Computed values

compound & system & method & remark & net Rh GPC at 400 °C [atoms/nm²] \\
\hline
thermal ALD of Rh on Rh(100) from [RhCl(CO)2]2, then O2 & doses: 10 Pa for 2 s then 100 Pa for 10 s, with 5 s purges & a mean-field microkinetic model on RPBE//rev-vdW-DF2 (worse than guessing on published processes) & this model missed its lab check; the model has no sink for the precursor's carbon, so any that stays limits growth; saturation is unsure, as dense layers rebuild the surface; unlimited, CVD-like growth from an endless supply of gas; the outcome rests on a by-product's vapour pressure, which is very unsure & 6300 \\